Calculations on AlEt3 adsorbed on bare monoclinic ZrO2(-111) (coverage 0.75 per nm², intact) with r2SCAN+rVV10 (remark: not checked against measurements; counts from the monomer, though the vapour can be largely dimers) yield an adsorption energy (negative if bound) of -2.63 eV.

With ωB97M-V//r2SCAN+rVV10, we obtain for ZnMe2 adsorbed on Si(100)-(2×1), with one H on each dimer atom (coverage 0.85 per nm², intact) (remark: not checked against measurements; at best metastable, as a reacted form is lower in r2SCAN+rVV10) an adsorption energy (negative if bound) of -0.42 eV.

With rev-vdW-DF2, we obtain for octafluorocyclobutane adsorbed on TiN(111), with a full layer of O in the places of the next N, and H on one O in three (coverage 1.08 per nm², intact) (remark: not checked against measurements; an idealized termination) an adsorption energy (negative if bound) of -0.36 eV.

Calculations on SiMe3(NMe2) adsorbed on bare β-Si3N4(0001) (coverage 0.67 per nm², intact) with CCSD(T)-corrected RPA+rSE//r2SCAN+rVV10 (remark: not checked against measurements; the surface is metastable, as it has a lower form; at best metastable, as a reacted form is lower in r2SCAN+rVV10) yield an adsorption energy (negative if bound) of -2.48 eV.

With RPBE//rev-vdW-DF2, we obtain for Ir(EtCp)(chd) adsorbed on Ir(211) precovered with 1.6 (EtCp) per nm² (1.82 nm² cell, chd: 1,3-cyclohexadiene) (remark: the same calculation in rev-vdW-DF2 missed its lab check on clean surfaces) an adsorption energy E$_{ads}$ (negative = bound) of 1.17 eV.

With ωB97M-V//r2SCAN+rVV10, we obtain for TaCl$_{5}$/m-HfO$_{2}$(-111), hydroxylated (terminal OH: 2.3 nm⁻², bridging OH: 2.3 nm⁻², H$_{2}$O: 2.3 nm⁻²) (coverage 0.76 per nm², intact) (remark: not checked against measurements; a bond of the surface opens) an adsorption energy (negative if bound) of -2.78 eV.

Calculations on HfBr$_{4}$ on a (2×1)-O overlayer at threefold hollows on Mo(110), θ_O = 1/2 ML (coverage 0.89 per nm², intact) with rev-vdW-DF2 (remark: not checked against measurements; partly dissociated, with a bond stretched by over 18%) yield an adsorption energy (negative if bound) of -2.74 eV.

With r2SCAN+rVV10//rev-vdW-DF2, we obtain for Ni(iPr-amd)2 adsorbed on Ni/Si-terminated NiSi(111) precovered with 2.6 H per nm² (1.54 nm² cell, iPr-amd: N,N'-diisopropylacetamidinate) (remark: the same calculation in rev-vdW-DF2 missed its lab check on clean surfaces; the surface itself rearranges; the layer rearranges into a higher form than its reference, and a lower one may exist) an adsorption energy E$_{ads}$ (negative = bound) of -3.13 eV.

Calculations on ReF$_{6}$ adsorbate on a hydroxylated α-Al$_{2}$O$_{3}$(0001) surface with a bridging OH coverage of 15.3 per nm² (coverage 0.73 per nm², intact) with HSE06-D3//r2SCAN+rVV10 (remark: not checked against measurements; a bond of the surface opens) yield an adsorption energy (negative if bound) of -1.20 eV.

Calculations on CO on a fluorinated β-Ga$_{2}$O$_{3}$(010) slab with 2.9 terminal and 8.7 bridging F per square nanometre (coverage 0.73 per nm², intact) with HSE06-D3//r2SCAN+rVV10 (remark: not checked against measurements; the surface is metastable, as it has a lower form) yield an adsorption energy (negative if bound) of -0.75 eV.

With RPBE-D3//r2SCAN+rVV10, we obtain for NH$_{2}$ on bare tetragonal rutile TiO$_{2}$(110) (coverage 0.87 per nm², intact) (remark: not checked against measurements; depends on the slab's thickness) an adsorption energy (negative if bound) of -1.04 eV.

With vdW-DF2, we obtain for SiH(NMe2)3 adsorbed on bare RuAl(110) (coverage 1.00 per nm², intact) (remark: the same calculation in r2SCAN+rVV10 missed its lab check; at best metastable, as a reacted form is lower in r2SCAN+rVV10) an adsorption energy (negative if bound) of -0.72 eV.

With optB88-vdW//rev-vdW-DF2, we obtain for adsorbed SiF$_{4}$ on Ru(0001) (remark: the same calculation in rev-vdW-DF2 missed its lab check) an adsorption energy E$_{ads}$ (negative = bound) of -0.30 eV and a formation energy taking HF(g), SiH$_{4}$(g) and H$_{2}$(g) as reference states of -5.65 eV.

Calculations on MeOH adsorbed on hydroxylated bixbyite Y2O3(111), with 3.1 bridging OH per nm² (coverage 0.52 per nm², intact) with r2SCAN+rVV10 (remark: not checked against measurements; a bond of the surface opens) yield an adsorption energy (negative if bound) of -1.14 eV.

With vdW-DF2, we obtain for RuCpEt(CO)2 adsorbed on Co(0001), with a full layer of H in fcc hollows (coverage 1.19 per nm², intact) (remark: not checked against measurements) an adsorption energy (negative if bound) of -0.59 eV.

With RPBE-D3//r2SCAN+rVV10, we obtain for SiMe2(NMe2)2 adsorbed on bare AlN(10-10) (coverage 1.08 per nm², intact) (remark: not checked against measurements; at best metastable, as a reacted form is lower in r2SCAN+rVV10) an adsorption energy (negative if bound) of -2.39 eV.